| Formula | Symmetry | System | Theory | Result |
|---|---|---|---|---|
| Zr5ScSn2 | #139 | - | GGA-PBEsol | isotropic aggregate VP 4.704 km/s; isotropic aggregate VS 2.389 km/s; Debye temperature derived from elastic moduli 286.9 K |
| Mg2Zn2SnSiO8 | #12 | - | GGA-PBEsol | CBM effective mass 0.30 m₀ |
| Ag2CdSiS3Te | Cm | - | r²SCAN+rVV10 | calculated widest gap in the density of states around EF 0.949 eV; calculated HOMO-LUMO energy gap ΔEHL 0.949 eV |
| GaAl2N2As | #156 | neutral vacancy on the As sublattice (site 1 of 2), 48-atom cell, from the pure elements | GGA-PBEsol | defect formation energy -0.91 eV |
| Na2LiRhH6 | #225 | - | MS-B86bl | CBM effective mass 0.71 m₀ |
| PdPt2Sb2 | R-3m | Si substituting for Sb, 1 in 14 | HISS | electronic DOS in a window of about ±0.4 eV centered on the Fermi energy 0.289 states/eV per atom |
| Zr2TiNi4Ge4 | Immm | - | MACE-MPA-0 (machine-learned potential) | isotropic aggregate VS 3.265 km/s; Debye temperature derived from elastic moduli 440.1 K |
| BaMgF4 | - | (010) film, about 7 Å thick, with H for the outermost F | DFT-LDA | calculated lowest direct band-gap energy E_dir 3.035 eV |